According to PBEsol+SOC, MnAu2 (I4/mmm) has an electronic DOS in a window of about ±0.2 eV centered on the Fermi energy of 0.314 states/eV per atom, a maximum site-projected spin moment of 3.748 Bohr magnetons and a max. abs. orbital moment on a single atom of 0.014 Bohr magnetons. Experiment gives MnAu2 (I4/mmm) an ordered moment of 3.04 μB (tetragonal, for Mn, 290 K). At the PET-OMAD-S (machine-learned potential) level, ordered Hg0.6Zn0.4S0.2Te0.8 (R3m) shows a ΔH_f of -0.22 eV per atom. At the r2SCAN level, Cu3AgTiTe4 (I222) shows a unit cell dimension a of 5.997 angstrom, a b-axis length of 6.235 angstrom, a cell length c of 12.01 angstrom, a calculated density of 6.336 g/cm³, an average nearest-neighbor distance of 2.588 angstrom and a shortest Ti–X distance (X in the first shell) of 2.674 angstrom. According to r2SCAN, MnRh2WO8 (Cmmm) ((100) plane strained biaxially by -2.4%) has a unit cell dimension a of 6.507 angstrom, a b-axis length of 6.307 angstrom, a cell length c of 5.920 angstrom, a calculated density of 7.826 g/cm³, an average nearest-neighbor distance of 1.921 angstrom and a shortest W–X distance (X in the first shell) of 1.910 angstrom. At the PBEsol level, Eu2Co3RuSi4 (C222) (uniaxial [010] strain of +1%) shows a net magnetization of 1.36 μB per atom. According to PBEsol, Ti2Co4GaAl (P4/mmm) (P4/mmm order with 33% unlike pairs) has a calculated VBM–CBM gap of 0.00 eV. At the rev-vdW-DF2 level, As3Se3O2 (I4/mmm) shows a ΔH_f of -0.38 eV per atom. According to HSE06, Au2CuIn (Fm-3m) has an electronic DOS in a window of about ±0.2 eV centered on the Fermi energy of 0.221 states/eV per atom and an average band velocity magnitude at E_F of 15.88 10⁵ m/s.